- clean Ru(0001), C atom (bonded to 2 O and C, and to Ru of the surface) of intact adsorbed CF3COOH, coverage 0.99 per nm²: RPBE ΔSCF on r2SCAN+rVV10 geometries (remark: its lab check passed, but had no case like this) C 1s binding energy (referenced to the Fermi level, calibrated to one measured line) 286.23 eV
- product complex of the gas-phase silylation Ir(MeCp)(chd) + SiH4 → Ir(SiH3)(chd) + MeCpH, singlet; MeCpH: 1-methylcyclopentadiene, chd: 1,3-cyclohexadiene: ωB97X-D3(BJ) entropy relative to the separated reactants at 298 K and 1 bar -166.9 J/(mol K), net Hirshfeld charge on the first reactant moiety 0.11 e
- NMe3 adsorbed on bare Co(0001), coverage 1.19 per nm², intact: r2SCAN+rVV10 net charge of the adsorbed species by Bader partitioning 0.03 e, ΔΦ -1.32 eV, absolute value of the Hirshfeld magnetic moment on the adsorbate 0.07 Bohr magnetons
- HfO2 (polar orthorhombic, No. 29) doped with La and Ta on 6.25% and 6.25% of the cation sites respectively, stress-free, one quasi-random Hf28La2Ta2O64 cell, uniform polarization reversal with the polar and spacer layers swapping roles: r2SCAN+rVV10 (remark: not checked against measurements) energy difference between the reversed and initial states at fixed dopant positions -3.3 meV per formula unit, half of the polarisation reversal 2P_s along the c-axis 52.5 μC/cm2
- N(CH3)2-covered N/Ti-terminated TiN(100), 1.07 nm² cell: RPBE//rev-vdW-DF2 (remark: not checked against measurements) average formation energy per adsorbate at a coverage of 0.9 nm⁻², relative to gas-phase CH4, NH3 and H2 2.24 eV, average formation energy per adsorbate at a coverage of 1.9 nm⁻², relative to gas-phase CH4, NH3 and H2 2.26 eV, average formation energy per adsorbate at a coverage of 2.8 nm⁻², relative to gas-phase CH4, NH3 and H2 2.29 eV, average formation energy per adsorbate at a coverage of 3.7 nm⁻², relative to gas-phase CH4, NH3 and H2 2.31 eV, average formation energy per adsorbate at a coverage of 4.7 nm⁻², relative to gas-phase CH4, NH3 and H2 2.54 eV, average formation energy per adsorbate at a coverage of 5.6 nm⁻², relative to gas-phase CH4, NH3 and H2 2.89 eV
- an isolated pair of neutral K and Ga atoms, lowest electronic state found, head-on collision, by centre-of-mass energy: scalar-relativistic ωB97M-V (remark: not checked against measurements) turning-point distance for a collision energy of 1000 eV 0.518 Å, turning-point distance for a collision energy of 3000 eV 0.3469 Å
- baddeleyite-type HfO2, interstitial B atom (B_i), charge +3, atom: B with 4 O at 1.43 to 1.52 Å and 3 Hf at 2.36 to 2.56 Å, part of the defect: HSE06 ΔSCF on r2SCAN geometries (remark: such values missed their lab check, which had only other elements) B 1s XPS chemical shift vs. B on the Hf site (q = -1) 1.33 eV
- pair of neutral Mn and Pt atoms in vacuum, lowest electronic state found, head-on collision, by centre-of-mass energy: scalar-relativistic MP2 (remark: not checked against measurements; lacks spin-orbit coupling, which matters here; less sure, as one determinant describes the pair poorly) turning-point distance for a collision energy of 1 eV 1.784 Å, turning-point distance for a collision energy of 3 eV 1.706 Å